Simulation summary

Q: What does SOGGA give for a (001)-oriented Sc8Ta surface (I4/mmm) (slab thickness = 4.5 Å)?
A: The calculated energy band gap is 0.00 eV.